Computed values

[r²SCAN+rVV10] non-crystalline GeO2, one NH3 molecule, at one cell's bottleneck, centred 2.81 Å from the nearest atom of the undisturbed glass, closest contact H to O 2.24 Å, at the transition state (remark: a learned potential made the glass; one of the path's saddles is unconfirmed, so the barrier may be too low; a lower path may be missing): Bader charge of the molecule = 0.02 e, longest bond length in the molecule = 1.021 Å, largest displacement of an atom of the glass = 0.24 Å, strain energy of the glass = 0.06 eV
[r²SCAN+rVV10] silicon-rich amorphous SiN:H containing 13 at.% hydrogen (modeled as Si52N56H16), one H2 molecule, at one cell's bottleneck, in a ring of 7 Si and 5 N atoms, centred 1.3 Å from the nearest atom of the undisturbed glass, closest contact H to H 1.54 Å, at the transition state (remark: the glass is a bond-switching model): Bader charge of the molecule = -0.08 e, bond length in the molecule = 0.746 Å, largest displacement of an atom of the glass = 0.78 Å, strain energy of the glass = 0.91 eV